Calculated properties

DFT (r2SCAN) run on polar orthorhombic ZrO2, strained +2.4% in shear between [001] and [010] finished: energy relative to the unstrained cell = 1.763 meV/atom, shear stress = 2.062 GPa
DFT (r2SCAN) run on chalcopyrite SnCdAs2, uniaxially strained by +1% along [110] finished: lattice constant a = 6.174 Å, lattice constant c = 11.96 Å, density = 5.552 g/cm³, mean distance to the nearest neighbour = 2.634 Å, shortest distance from As to its first shell of neighbours = 2.625 Å, longest distance from As to its first shell of neighbours = 2.667 Å; vs experimental value: unstrained SnCdAs2 (chalcopyrite, I-42d): a = 6.089, c = 11.925 Å (298 K), density = 5.72 g/cm³
hybrid DFT (HSE06) run on Nb2Pb3O8 [R-3m] finished: density = 7.308 g/cm³, mean distance to the nearest neighbour = 1.982 Å, lattice constant a = 6.061 Å, lattice constant c = 20.04 Å, mean distance from the Pb site to its first shell of neighbours = 2.539 Å
HLE17 run on GaPSe4 [P-42c] finished: hole mass (harmonic mean over directions) = 1.337 m_e